Formula, Symmetry, System, Theory, Result
trigonal S7 Se1 Ti2 W2, P3m1, -, optB86b-vdW, electronic density of states near the Fermi level (within about 0.4 eV) 0.287 states/eV per atom
monoclinic Bi3 La3 Lu1 Sb3 Y2, Cm, -, DFT-HSE06, electronic density of states near the Fermi level (within about 0.4 eV) 0.105 states/eV per atom
9R-BaRuO3, R-3m, +5.4% shear strain between [1-100] and [11-20], DFT-PBEsol, electronic density of states near the Fermi level (within about 0.4 eV) 0.586 states/eV per atom; ΔE vs. the undeformed cell 6.506 meV atom⁻¹; shearing stress (τ) 2.830 GPa
tetragonal Ag1 In1 La6 Zn4, I4/mmm, -, r2SCAN-L, electronic density of states near the Fermi level (within about 0.4 eV) 0.980 states/eV per atom
tetragonal Ga1 In5 S8, I-4, -, DFT-HSE06, electronic density of states near the Fermi level (within about 0.4 eV) 0.225 states/eV per atom
tetragonal Cd1 Co2 Pt8 Zn1, I4/mmm, -, PBEsol+SOC, electronic density of states near the Fermi level (within about 0.4 eV) 0.870 states/eV per atom; maximum spin magnetic moment on a single atom 1.945 Bohr magnetons; maximum absolute site-resolved orbital moment m_orb 0.062 Bohr magnetons
monoclinic Hf1 Ni6 Sc3 Zr2, C2/m, "(001) biaxial strain, ε = -1%", vdW-DF3-opt1, electronic density of states near the Fermi level (within about 0.4 eV) 0.885 states/eV per atom
monoclinic Pt1 W3, P2/m, -, DFT (LDA), electronic density of states near the Fermi level (within about 0.4 eV) 0.758 states/eV per atom
tetragonal Al1 Ga1 Pt2, P4/mmm, -, rSCAN, electronic density of states near the Fermi level (within about 0.4 eV) 0.379 states/eV per atom
hexagonal Hf1 N6 Ta2 V3, P-6m2, -, OFR2, electronic density of states near the Fermi level (within about 0.4 eV) 0.353 states/eV per atom
orthorhombic Hf1 Pd2 Sb6 Ta3, Fmm2, -, DFT-PBEsol, electronic density of states near the Fermi level (within about 0.4 eV) 0.588 states/eV per atom; Voigt–Reuss–Hill shear modulus 52.36 GPa; Young's modulus (Voigt–Reuss–Hill average) 139.2 GPa; highest phonon frequency at q = 0 for the cell used in the calculation 218.8 cm^-1; mixing enthalpy with respect to P-4m2 Ta2PdSb3 and P-4m2 Hf2PdSb3 5.597 meV atom⁻¹; Voigt-Reuss-Hill Poisson ratio ν_VRH 0.330
orthorhombic Ag3 Cu1 V6, Amm2, -, DFT-r2SCAN, electronic density of states near the Fermi level (within about 0.4 eV) 0.789 states/eV per atom; highest phonon frequency at q = 0 for the cell used in the calculation 305.1 cm^-1; mixing enthalpy with respect to I4/mmm V3Ag2 and I4/mmm V3Cu2 33.95 meV atom⁻¹